Computed values

[PBEsol on r2SCAN geometries] one additional Ge atom in an sp²-bonded amorphous BN network, cell average, taking the minimum-energy configuration from each cell (remark: not checked against measurements; the glass is a bond-switching model; the guest binds to a flaw of the glass in some cells): charge-state transition level (0/2+) referenced to the VBM = 0.33 eV
[DFT (r2SCAN)] Ga1 Sb1 in F-43m, #216, under (001)[100] shear, all other stress components relaxed: E_strain at shear strain γ = 1.4% = 0.8 meV atom⁻¹, E_strain at shear strain γ = 3.5% = 4.8 meV atom⁻¹, E_strain at shear strain γ = 7% = 19.1 meV atom⁻¹, E_strain at shear strain γ = 10.5% = 42.5 meV atom⁻¹, E_strain at shear strain γ = 14% = 74.2 meV atom⁻¹, E_strain at shear strain γ = 17.5% = 113.0 meV atom⁻¹
[ωB97X-D3(BJ)] the gas-phase ligand exchange SiF4 + SiH3N(CH3)2 → SiF3N(CH3)2 + SiH3F: entropy change of the reaction at 298 K and 1 bar = 2.9 J/(mol K)
[r2SCAN on r2SCAN+rVV10 geometries] 2H-MoSe2 (P63/mmc) with Br on 1% of the Se sites (3.2×10²⁰ cm⁻³), bulk layered crystal, periodic array of neutral dopants, at the undoped r2SCAN+rVV10 lattice, no spin-orbit coupling (remark: the same calculation in HSE06 missed its lab check): electron optical mass parallel to c for the rigid-band host at equal carrier concentration = 0.583 m_e, optical effective mass for E ⊥ c (pure host, rigid bands, equal electron count) = 0.670 m_e
[r2SCAN+rVV10] CO adsorbed on bare Ag(111), coverage 0.87 per nm², intact: closest bonding distance of adsorbate C to surface Ag = 2.13 Å, largest-magnitude change in C-O bond length on adsorption (signed) = 0.006 Å
[r2SCAN+rVV10] a single Mg adatom on Al(110): shortest adatom–Al bond length at the saddle point of the hop with the lowest activation energy = 2.70 Å, perpendicular height at the transition state for the most favourable hop, referenced to the clean surface's highest atom = 1.73 Å, net Bader charge at the saddle point of the lowest-energy hopping path = 1.01 e, magnitude of the adatom's Hirshfeld spin moment at the transition state of the lowest-barrier hop = 0.00 Bohr magnetons
[DFT (PBEsol)] α-cristobalite SiO2(101) with 2.4 OSiMe3 and 2.4 OH per nm², band of the symmetric Si-C stretch of CH3 bonded to Si (mixed with the symmetric Si-O stretch of O bonded to two Si; 4 modes per cell), 1.6 nm² cell (remark: such values missed their lab check in r2SCAN+rVV10; one of several forms of this termination; less sure, as it couples to atoms that were held): intensity-weighted harmonic frequency ΣI_iω_i/ΣI_i = 587 cm⁻¹
[PBEsol ΔSCF on r2SCAN+rVV10 geometries] pristine copper (111) substrate, C atom (bonded to 4 Cl) of intact adsorbed CCl4, surface concentration Γ = 1.14 nm⁻² (remark: its lab check passed, but had no case like this; at best metastable, as a reacted form is lower): C 1s core-level binding energy relative to E_F (calibrated against one experimental peak) = 288.52 eV